Calculated properties

monoclinic HfO₂ (space group P2₁/c), Au substituting for Hf (AuHf), μ_tot(q = -2) = 1 μB, μ_tot(q = -3) = 0 μB; r2SCAN (remark: it has rearranged away from the named sites; such values missed their lab check); Franck–Condon energy EFC in final charge state -2, from the ground-state geometry of initial charge state -3: 1.93 eV; Franck–Condon energy EFC in final charge state -3, from the ground-state geometry of initial charge state -2: 1.54 eV